MgZnSeS in R3m, aluminum-on-magnesium substitution
functional: HSE
trap level Et − Ev (0/+): 2.98 eV
trap depth Ec − Et (0/+): 0.04 eV